Compound & Space group & System & Functional & Remark & Result \\
\hline
Ba$_2$RhAgN & P4/mmm, no. 123 & P$_{\mathrm{N}}$, substituted fraction x = 1/6 & DFT (r2SCAN) & - & electronic density of states near the Fermi level (within about 0.4 eV) 0.399 states/eV per atom \\
gallium bismuthide & P2/m, no. 10 & - & hybrid DFT (HSE06) & doubtful & electronic density of states near the Fermi level (within about 0.4 eV) 0.389 states/eV per atom \\
HfFeIr$_2$Co$_2$Ga$_2$ & P-4m2, no. 115 & - & DFT (r2SCAN) & - & electronic density of states near the Fermi level (within about 0.4 eV) 0.433 states/eV per atom; spin polarization ratio near the Fermi energy 10.92 %; maximum local spin moment 3.032 μ_B \\
YFeIn5 & P4/mmm & neutral Y-on-Fe antisite, 28-atom cell & hybrid DFT (HSE06) & - & electronic density of states near the Fermi level (within about 0.4 eV) 0.323 states/eV per atom; spin polarization ratio near the Fermi energy 7.56 %; total magnetic moment per cell 3.131 μ_B; maximum local spin moment 2.984 μ_B \\
HfZrAu$_2$Ge$_4$ & P4mm, no. 99 & Al$_{\mathrm{Ge}}$ (next to 4 Au and 4 Hf), substituted fraction x = 1/16 & DFT (r2SCAN) & - & electronic density of states near the Fermi level (within about 0.4 eV) 0.395 states/eV per atom \\
Sn3Ge2 & Cm & Si substituting for Ge (next to 4 Ge and 4 Sn), 8.33% Si & HSE03 & - & electronic density of states near the Fermi level (within about 0.4 eV) 0.390 states/eV per atom \\
Cd$_3$SnS$_4$ & P4/mmm, no. 123 & - & optB88-vdW & - & electronic density of states near the Fermi level (within about 0.4 eV) 0.126 states/eV per atom \\
Ti$_2$Mo$_3$Si$_3$ & Ibam, no. 72 & - & DFT (PBEsol) & - & electronic density of states near the Fermi level (within about 0.4 eV) 0.633 states/eV per atom; Voigt–Reuss–Hill shear modulus 119.4 GPa; aggregate Young's modulus Y (VRH) 302.0 GPa; Poisson's ratio (Hill) 0.265; v$_L$ (polycrystal) 7.407 km/s; S-wave velocity of the polycrystalline material 4.189 km/s \\
1T-TaS2 & P-3m1 & - & DFT (PBEsol) & - & electronic density of states near the Fermi level (within about 0.4 eV) 0.458 states/eV per atom \\
TiCu$_2$Al & Fm-3m, no. 225 & Ta$_{\mathrm{Ti}}$, substituted fraction x = 1/8 & DFT (r2SCAN) & - & electronic density of states near the Fermi level (within about 0.4 eV) 0.416 states/eV per atom \\
HfVO$_4$ & P2/c, no. 13 & - & DFT (PBEsol) & - & electronic density of states near the Fermi level (within about 0.4 eV) 0.324 states/eV per atom; spin polarization ratio near the Fermi energy 96.42 %; Voigt–Reuss–Hill shear modulus 101.7 GPa; aggregate Young's modulus Y (VRH) 267.2 GPa; maximum local spin moment 0.799 μ_B; Poisson's ratio (Hill) 0.314 \\
CrB2 & P63/mmc & neutral Cr-on-B antisite (site 2 of 3), 48-atom cell & MS1 & - & electronic density of states near the Fermi level (within about 0.4 eV) 0.346 states/eV per atom \\
TiMoSe$_4$ & Cm, no. 8 & neutral Se$_{\mathrm{Mo}}$, supercell of 36 atoms & vdW-DF-cx & - & electronic density of states near the Fermi level (within about 0.4 eV) 0.489 states/eV per atom \\
AuAl & Pnma, no. 62 & Ga$_{\mathrm{Au}}$, dopant: Ga, 12.5% & hybrid DFT (HSE06) & doubtful: the cells may differ in a second way, such as a distortion that only some of them made, so their differences needn't come from the stated change & electronic density of states near the Fermi level (within about 0.4 eV) 0.199 states/eV per atom \\
C15 NbCo$_2$ & Fd-3m, no. 227 & Bi$_{\mathrm{Nb}}$, substituted fraction x = 1/8 & hybrid DFT (HSE06) & - & electronic density of states near the Fermi level (within about 0.4 eV) 0.760 states/eV per atom \\
Ru$_8$Ge & C2/m, no. 12 & - & DFT (PBEsol) & doubtful: it relaxed to a cell whose proportions differ from the given one's by over 8% & electronic density of states near the Fermi level (within about 0.4 eV) 0.907 states/eV per atom \\
Fe5Al8 & I-43m & - & DFT (LDA) & - & electronic density of states near the Fermi level (within about 0.4 eV) 0.615 states/eV per atom; spin polarization ratio near the Fermi energy -50.10 %; maximum local spin moment 1.675 μ_B \\
Ta$_4$Te$_5$S$_3$ & Pm, no. 6 & - & r2SCAN+D3(BJ) & - & electronic density of states near the Fermi level (within about 0.4 eV) 0.539 states/eV per atom \\
TiV3 & Fm-3m & Hf substituting for Ti, 1 in 8 & DFT (PBEsol) & - & electronic density of states near the Fermi level (within about 0.4 eV) 1.748 states/eV per atom \\
Ru$_4$Co$_4$Cu$_8$Al$_{15}$Cd & I4mm, no. 107 & - & DFT (r2SCAN) & - & electronic density of states near the Fermi level (within about 0.4 eV) 0.306 states/eV per atom; spin polarization ratio near the Fermi energy -4.12 %; maximum local spin moment 0.670 μ_B \\
TaCr$_2$ & Fd-3m, no. 227 & Bi$_{\mathrm{Ta}}$, substituted fraction x = 1/8 & DFT (LDA) & - & electronic density of states near the Fermi level (within about 0.4 eV) 1.028 states/eV per atom \\
TaMo$_6$ & R-3, no. 148 & Pb$_{\mathrm{Ta}}$, substituted fraction x = 1/5 & DFT (PBEsol) & - & electronic density of states near the Fermi level (within about 0.4 eV) 0.603 states/eV per atom \\
Pd$_7$BiAs$_2$ & Fmmm, no. 69 & neutral Vac$_{\mathrm{Pd}}$ (10-fold site), supercell of 30 atoms & rev-vdW-DF2 & - & electronic density of states near the Fermi level (within about 0.4 eV) 0.483 states/eV per atom \\
MgNiP & P4/nmm & Al substituting for Mg, 1 in 16 & DFT (PBEsol) & - & electronic density of states near the Fermi level (within about 0.4 eV) 0.508 states/eV per atom \\